Computed values

1. HgZn7S6Te2 in P3m1: PET-OMat-S+D3(BJ) (machine-learned potential) min. optical phonon freq. at Γ (imag. as negative) 21.10 cm-1, κ_l,avg (300 K) 3.025 W/(m K), phonon thermal conductivity κ_ph in the plane normal to c at 300 K 3.819 W/(m K), c-axis κ_lat at 300 K 1.436 W/(m K), isotropic average of the lattice thermal conductivity tensor at 300 K in the absence of isotopic disorder 3.096 W/(m K)